Calculations on AuPtPdY (Pmmm) with r²SCAN yield an unscreened plasma frequency of 3.11 eV, a root-mean-square Fermi velocity of 6.22 ×10⁵ m/s, a product of resistivity and mean free path of 38.8 ×10⁻¹⁶ Ω m², a minimum unscreened plasma frequency of 2.90 eV, a plasma frequency along the direction where it is highest of 3.44 eV and a best-axis ρλ of 26.5 ×10⁻¹⁶ Ω m².
With r²SCAN, we obtain for Sr2NiIr3Sb4 (P-4m2) an unsigned quadrupole coupling constant (QCC) of Ni of 1.55 MHz and a frequency of the uppermost Ni NQR line of 0.777 MHz.
Calculations on Ba2Hg (I4/mmm) with r2SCAN+rVV10 yield an optical reflectivity R at 450 nm of 49 %, an optical reflectivity R at 550 nm of 54 %, an optical reflectivity R at 633 nm of 60 % and an optical reflectivity R at 650 nm of 62 %.
Calculations on GeO₂N (Pm) with r2SCAN+rVV10 yield an electron effective mass parallel to the layers of 0.49 m0, an electron DOS effective mass of 1.6 m0, an electron effective density of states (Nc) at room temperature of 5.2e+19 cm^-3, a splitting between the lowest and second-lowest conduction bands of 1.39 eV, a hole effective mass m_h* of 2.9 m0 and an in-plane hole effective mass of 1.9 m0.
With r²SCAN, we obtain for GaCo₅ (Cmmm) a crystal density of 8.89 g/cc.
Calculations on RhInSbO₆ (P3̄1c) with r²SCAN yield an In-5s N(E_F) per eV per In atom of 0.012, an In-5p N(E_F) per eV per In atom of 0.012, a Rh-4d N(E_F) per eV per Rh atom of 1.51, a Sb-5s N(E_F) per eV per Sb atom of 0.016, a Sb-5p N(E_F) per eV per Sb atom of 0.021 and an O-2p N(E_F) per eV per O atom of 0.21.
Calculations on MgBiF₅ (P2₁/c) with r²SCAN yield an EFG tensor eigenvalue V_zz for Bi of -19.8 ×10²¹ V/m², an EFG asymmetry parameter η at the Bi site of 0.65, an unsigned quadrupole coupling constant (QCC) of Bi of 202 MHz, a frequency of the uppermost Bi NQR line of 32.6 MHz, an EFG tensor eigenvalue V_zz for Mg of 1.11 ×10²¹ V/m² and an EFG asymmetry parameter η at the Mg site of 0.55.
Calculations on MnGe₂F₆ (P2₁/c) with r2SCAN+U yield an unsigned quadrupole coupling constant (QCC) of Ge of 82.0 MHz and a frequency of the uppermost Ge NQR line of 13.6 MHz.